First-principles data

crystal; case; method; remark; common logarithm of the fraction of sites occupied by the intact molecule at equilibrium at 250 °C, disregarding reactions
a-SiO₂ (4.1 OH/nm²); "HfCl4 adsorbed on a full inhibitor layer of 1,3-dimethylimidazol-2-ylidene (bound by IMe + H* → C5H9N2*; 0.7 per nm²), supercell area 1.45 nm², p_gas = 10 Pa"; transition-state theory on optB88-vdW//r2SCAN+rVV10; "not checked against measurements; one patch of a glass that a learned potential made; the slab has a lower form; with estimated vibrations"; 0.0